Simulation summary

With MS-B86bl, we obtain for TaMo2 (space group Fd-3m, #227) a density of electronic states g(E) within roughly 0.4 eV on either side of the Fermi level of 0.938 states/eV per atom.
Calculations on Ti2Co4CuRh (space group P4/mmm) (1 + 1 superlattice) with PBEsol yield a density of electronic states g(E) within roughly 0.4 eV on either side of the Fermi level of 1.147 states/eV per atom, a spin polarisation near the Fermi level of -14.01 % and a largest atomic spin magnetic moment of 0.265 Bohr magnetons.
With HSE06, we obtain for Ti2C (space group P-3m1, #164) a density of electronic states g(E) within roughly 0.4 eV on either side of the Fermi level of 0.514 states/eV per atom.
With HSE06, we obtain for VWO4 (space group Pmn21, #31) (2 + 2 superlattice) a density of electronic states g(E) within roughly 0.4 eV on either side of the Fermi level of 0.154 states/eV per atom, a spin polarisation near the Fermi level of 31.75 % and a largest atomic spin magnetic moment of 1.501 Bohr magnetons.
With OFR2, we obtain for Zr2TaBi (space group P4/mmm, #123) a density of electronic states g(E) within roughly 0.4 eV on either side of the Fermi level of 0.684 states/eV per atom.
Calculations on NbSnAs (space group P4/nmm) with LDA yield a density of electronic states g(E) within roughly 0.4 eV on either side of the Fermi level of 0.364 states/eV per atom.
With SG4, we obtain for rock-salt InSe (space group Fm-3m) a density of electronic states g(E) within roughly 0.4 eV on either side of the Fermi level of 0.449 states/eV per atom.
Calculations on MnFeIr4Co2 (space group Pmmm, #47) (1 + 1 superlattice) with r2SCAN+rVV10 yield a density of electronic states g(E) within roughly 0.4 eV on either side of the Fermi level of 1.055 states/eV per atom, a spin polarisation near the Fermi level of 8.64 % and a largest atomic spin magnetic moment of 3.114 Bohr magnetons.
With HSE06, we obtain for Cu5Pt5InPb (space group Pmmm, #47) (1 + 1 superlattice) a density of electronic states g(E) within roughly 0.4 eV on either side of the Fermi level of 0.228 states/eV per atom.
Calculations on ordered Pd2Te0.5S0.5 (space group P-6m2, #187) (1 + 1 superlattice) with LDA yield a density of electronic states g(E) within roughly 0.4 eV on either side of the Fermi level of 0.542 states/eV per atom.
With r2SCAN+SOC, we obtain for Sc4Ru2LiCu (space group P4/nmm, #129) (2 + 2 superlattice) a density of electronic states g(E) within roughly 0.4 eV on either side of the Fermi level of 0.566 states/eV per atom.
Calculations on ordered Mo0.5W0.5N (space group P-6m2, #187) (1 + 1 superlattice) with LDA yield a density of electronic states g(E) within roughly 0.4 eV on either side of the Fermi level of 0.520 states/eV per atom.